{"compound": "TiC", "space_group": "Fm-3m", "system": "indium diffusing interstitially", "method": "RPBE on r2SCAN geometries", "remark": "not checked against measurements", "migration barrier (in all three dimensions) [eV]": 4.51, "solution energy at the highest saddle (against bulk In) [eV]": 13.28, "energy of the true interstitial above the lowest form, where it takes a host atom's site [eV]": 3.45, "migration barrier as a true interstitial, never resting on a host atom's site [eV]": 1.14}
{"compound": "near-surface diffusion of P away from the bulk in Ni/Si-terminated NiSi(111)", "system": "lattice parameters ordered b < a < c, 1.3 atoms nm⁻² P, P moving from its lowest-energy site at 0–2.15 Å depth up to its lowest-energy site on the surface", "method": "BEEF-vdW on rescaled rev-vdW-DF2 geometries", "remark": "not checked against measurements; metastable, as a structure with a displaced host atom lies over 1 eV lower; the saddle leads to a state with a displaced host atom; not the effective barrier, as the route passes a lower minimum that would trap the atom", "energy of the saddle point relative to the starting site (without zero-point energy) [eV]": 0.03}
{"compound": "reaction Mo(N(CH3)2)2* + H* → Mo(N(CH3)2)* + HN(CH3)2* on Mo/Si-terminated tetragonal MoSi2(110)", "method": "rev-vdW-DF2", "remark": "the saddle is only one stage's, and another may be higher; DFT didn't follow the whole path", "Mo-N distance in the transition state (breaking bond) [Å]": 2.86, "N-H distance in the transition state (forming bond) [Å]": 1.03, "magnitude of the transition state's imaginary frequency (rigid slab) [cm-1]": 182, "net Bader charge on the adsorbate in the transition state [e]": -0.14, "zero-point correction to the forward barrier [eV]": 0.16}
{"compound": "an adlayer of acac on Al-terminated Ni2Al3(10-11)", "system": "1.93 nm² cell, acac: acetylacetonate", "method": "optB88-vdW//rev-vdW-DF2", "remark": "not checked against measurements; at best metastable in rev-vdW-DF2; a forced packing, past saturation", "mean formation energy per adsorbate (4.1 per nm², against CH4(g), H2O(g) and H2(g)) [eV]": 3.02}
{"compound": "ordered In0.25Al0.75P", "space_group": "P-43m", "system": "Sn_In, atomically ordered alloy", "method": "r2SCAN", "unpaired electrons (charge +1)": 0.0, "unpaired electrons (charge 0)": 1}
{"compound": "bare W(110) surface", "system": "surface W atom (bonded to H and 10 W, and to O of the adsorbate; 0.1 Å above the adsorbate-free surface's top heavy atom) beside the adsorbed product of the step H2O → OH* + H* (H2O dissociates at a bond to H), coverage 0.88 × 10¹⁴ cm⁻²", "method": "PBEsol ΔSCF on r2SCAN+rVV10 geometries", "remark": "its lab check passed, but had no case like this; the product may have lower forms", "core-level W 4f7/2 binding energy (from the Fermi level, calibrated to one measured line) [eV]": 31.41, "core-level W 4f7/2 binding-energy shift (relative to the substrate's own line) [eV]": 0.02}
{"compound": "ordered Ga0.75Al0.25P", "space_group": "P-43m", "system": "Ir_Ga, atomically ordered alloy", "method": "HSE06", "distance from the Ir atom to its nearest neighbour, P (charge +2) [Å]": 2.26, "displacement of the Ir atom from the lattice site (charge +2) [Å]": 0.01, "distance from the Ir atom to its nearest neighbour, P (charge +1) [Å]": 2.28, "displacement of the Ir atom from the lattice site (charge +1) [Å]": 0.10, "distance from the Ir atom to its nearest neighbour, P (charge 0) [Å]": 2.28, "displacement of the Ir atom from the lattice site (charge 0) [Å]": 0.24}
{"compound": "amorphous oxide with a metal composition of In:Ga:Zn = 1:4:1", "system": "In atom (bonded to 6 O; 3.01 Å from the defect) at interstitial H (charge -1; as a hydroxyl; nearest metals Ga at 2.4 Å, Ga at 2.6 Å, Zn at 2.7 Å, Ga at 2.8 Å and In at 3.0 Å)", "method": "LAK on r2SCAN geometries", "remark": "such values missed their lab check, which had only other elements; a learned potential made the glass; it may ionize in a larger cell; metals trap two of the electrons, and in HSE06 such forms are almost never as stable as charge +1", "quadrupole coupling C_Q of ¹¹⁵In [MHz]": 169}
{"compound": "CH2 on CH3-covered, Si-terminated NiSi2(111) (CH3 coverage 5.2 nm⁻²)", "system": "A = 1.15 nm²", "method": "rev-vdW-DF2", "net Bader charge on the adsorbate [e]": -0.91, "work function change on adsorption [eV]": -0.10, "highest harmonic wavenumber of the adsorbate [cm-1]": 3087}
{"compound": "diamond-cubic Ge", "system": "Cu_Ge, at the measured lattice, charge -1, spin 1, about C3v symmetry, nucleus: Ge with 4 Ge at 2.45 to 2.46 Å, 3.96 Å from the atom with the most spin, mean of 6 alike", "method": "HSE06", "remark": "the ground state is unsure; probably depends on the cell's size; sensitive to the k-mesh", "net spin on the atom (in its Voronoi cell) [electrons]": 0.044, "net s spin on the atom (in its PAW sphere) [electrons]": 0.002, "net p spin on the atom (in its PAW sphere) [electrons]": 0.023, "net d spin on the atom (in its PAW sphere) [electrons]": 0.003}
{"compound": "non-crystalline HfO2 carrying 6.7 OH per nm² of surface", "system": "O atom (bonded to C and Ti, and to Hf of the surface; one of 3 alike) of intact adsorbed Ti(OMe)4, coverage 0.84 × 10¹⁴ cm⁻²", "method": "r2SCAN on r2SCAN+rVV10 geometries", "remark": "one small patch, and a learned potential made the glass; a bond of the surface opens", "Bader charge of O (ground state) [e]": -1.19, "Bader charge of O (with the core hole, counting its charge) [e]": -0.72, "adsorbate's gain of Bader electrons with the core hole (which overstates the charge transfer)": 0.22, "range of the initial-state O 1s shifts over the like atoms (highest less lowest) [eV]": 0.29}
{"compound": "ZrO2(-111) (monoclinic, hydroxylated, 2.3 terminal OH + 2.3 bridging OH + 2.3 H2O per nm²)", "system": "C atom (in C2H6Ga; bonded to 3 H and Ga; one of 2 alike) of the adsorbed product of the step O-H* + GaMe3 → O-GaMe2* + CH4, coverage 0.75 × 10¹⁴ cm⁻²", "method": "HSE06 ΔSCF on r2SCAN+rVV10 geometries", "remark": "its lab check passed, but had no case like this; the product may have lower forms", "core-level C 1s binding energy (from the vacuum level of the adsorbate-free surface, calibrated to one measured line) [eV]": 288.29}